Calculated properties

compound, symmetry, system, theory, energy relative to the unstrained cell [meV/atom], "mean in-plane stress, positive in tension [GPa]"
tetragonal MnFeNi₂, #123, (001) in-plane biaxial strain of -1%, MACE-MPA-0 (machine-learned potential), 1.717, -2.433
rhombohedral CdZnS₂, #160, (0001) in-plane biaxial strain of -3%, Stillinger-Weber (force field), 18.69, -4.339